Calculated properties

| formula | symmetry | case | method | remark | result |
|---|---|---|---|---|---|
| Cr1 Pt5 | P4/mmm | (110) facet, 3.8 Å thick film | DFT-HSE06 | doubtful: the cells may differ in a second way, such as a distortion that only some of them made, so their differences needn't come from the stated change | total magnetic moment per atom 0.36 μB per atom |
| Br5 Fr4 Rb1 | Immm | (100) facet, 5.1 Å thick film | HSEsol | - | CBM depth below vacuum 1.38 eV |
| Hg1 Mg2 S4 Zn1 | I-42m | substitutional antimony impurity at the zinc site (Sb_Zn), 1 in every 5 substituted | HSEsol | doubtful | net spin magnetic moment per cell 1 Bohr magnetons |
| ScAl3N4 | Amm2 | neutral Al vacancy (site 1 of 2), 64-atom cell | DFT-PBEsol | - | calculated largest energy gap near the Fermi level 2.097 eV; calculated energy gap between occupied and unoccupied states 0.510 eV |